With r2SCAN, we obtain for a (11-20) slab of Hg1 Se1 Te4 Zn4 in R3m (4.3-Å-thick slab) an E_surf of 0.20 J/m^2.
Calculations on the (100) surface of PtAu3In2 in C2/m (12.7 Å film) with HSE06 (remark: doubtful: it includes the strain energy of another functional's geometry) yield an E_surf of 0.87 J/m^2.
With r2SCAN, we obtain for Hf1 In1 Pd6 in P4/mmm a lattice parameter a of 3.992 Å, a c of 7.978 Å, a ρ_calc of 12.17 g cm⁻³, an avg. NN distance rNN of 2.802 Å and a mean Hf–neighbor distance (12 nearest neighbors) of 2.805 Å.
With r2SCAN, we obtain for fluorite-type purple gold a density of states N(E) averaged over approximately EF ± 0.4 eV of 0.273 states/eV per atom.